Compound; System; Functional; Result
gaseous SiMe2(SiMe3); name: dimethyl(trimethylsilyl)silicon; ωB97X-D3(BJ); "center–ligand internuclear distance R(Si–C) 1.886 Å; distance between the Si atoms 2.325 Å; C-Si-C angle (at the central atom) 109 degrees; C-Si-Si angle (at the central atom) 112 degrees"
reactant complex of the gas-phase reaction HfCpCl3 + SiF(OSiH3)3 → HfCl3F + Si(OSiH3)3(cyclo[CHCHCHCHCH]); "singlet; second reactant: a molecular model of a fluoride; surface modeled: silica"; ωB97X-D3(BJ); "r_Si–C (bond formed during the reaction) 4.03 Å; Mayer bond order of the Si–C bond formed in the reaction 0.00"
product complex (PC) for the ligand exchange Rh(CH₂CHCH₂)₃(g) + SiCl₄(g) → Rh(CH₂CHCH₂)₂Cl(g) + SiCl₃CH₂CHCH₂(g); multiplicity: singlet; ωB97X-D3(BJ); "r_Si–C (bond formed during the reaction) 1.85 Å; Mayer bond order of the Si–C bond formed in the reaction 1.11"
first transition state in the aqueous cleavage of the Si-C bond of SiF3-CH3 (a cluster model of a low-k organosilicate) by water; "1 further explicit water, in pure water, associative path; at this point: 2 Si-O bonds form"; B3LYP-D4/C-PCM; "length of the Si–C bond to the leaving group 1.866 Å; magnitude of the imaginary wavenumber 89 cm^-1"
second transition state in the aqueous cleavage of the Si-C bond of Si(OSiH3)3-CH3 (a cluster model of a low-k organosilicate) by water (helped by NH3); "3 further explicit waters, etchant at 1 mol/L, associative path; at this point: Si-C breaks and H transfer"; B3LYP-D4/C-PCM; "length of the Si–C bond to the leaving group 2.555 Å; magnitude of the imaginary wavenumber 796 cm^-1"
the second transition state in the aqueous cleavage of the Si-C bond of Si(OH)3-C≡CH (a cluster model of a low-k film, as made or after a plasma) by HF; "3 further explicit waters, etchant at 1 mol/L, associative path; at this point: Si-C breaks and 2 H transfers"; B3LYP-D4/C-PCM; "length of the Si–C bond to the leaving group 2.684 Å; magnitude of the imaginary wavenumber 160 cm^-1"
second transition state in the aqueous cleavage of the Si-C bond of Si(OH)3-CH3 (a cluster model of a low-k organosilicate) by HF; "3 further explicit waters, etchant at 1 mol/L, associative path; at this point: Si-C breaks and 2 H transfers"; B3LYP-D4/C-PCM; "length of the Si–C bond to the leaving group 2.164 Å; magnitude of the imaginary wavenumber 1335 cm^-1"
first intermediate in the aqueous cleavage of the Si-C bond of SiF3-CH3 (a cluster model of a low-k organosilicate) by acid hydrolysis with H3O⁺; "3 further explicit waters, etchant at 1 mol/L, associative path; at this point: adduct"; B3LYP-D4/C-PCM; "length of the Si–C bond to the leaving group 1.859 Å; internuclear separation R(Si–O) of the new bond 1.703 Å; entering group–reaction centre–leaving group bond angle 123 deg"
second transition state in the aqueous cleavage of the Si-C bond of Si(CH2SiH3)(OH)2-CH2SiH3 (a cluster model of SiC or SiCO) by OH⁻; "3 further explicit waters, etchant at 1 mol/L, associative path; at this point: Si-C breaks and H transfer"; B3LYP-D4/C-PCM; "length of the Si–C bond to the leaving group 2.734 Å; magnitude of the imaginary wavenumber 221 cm^-1"
the transition state of the gas-phase ligand exchange AlH(CH3)2 + SiH3N(CH3)2 → AlH(N(CH3)2)(CH3) + SiH3CH3; singlet path; ωB97X-D3(BJ); "forming Si–C bond length 2.15 Å; MBO(Si···C) for the bond being formed 0.67"
first transition state in the aqueous oxidation of the Si-C bond of SiF3-CH3 (a cluster model of a low-k organosilicate) by H2O2 with F⁻; "3 further explicit waters, etchant at 1 mol/L, its parts already together, multistep oxidation; at this point: Si-O forms and H transfer"; B3LYP-D4/C-PCM; "length of the Si–C bond to the leaving group 1.838 Å; magnitude of the imaginary wavenumber 127 cm^-1; forming Si–O bond distance 2.268 Å; angle between the incoming and leaving groups at the reaction center 82 deg"
gaseous Si(CH2tBu)Cl3; name: trichloro(neopentyl)silane; ωB97X-D3(BJ); "center–ligand internuclear distance R(Si–C) 1.851 Å; center–ligand internuclear distance R(Si–Cl) 2.041 Å; θ_min(C–Si–Cl) 108 deg; largest C–Si–Cl bond angle 115 deg; Cl–Si–Cl valence angle 107 deg"